compound	space group	case	theory	work function [eV]
(11$\bar{2}$0) CoRh surface	P$\bar{6}$m2, hexagonal	5.2 Å slab	DFT (PBEsol)	4.7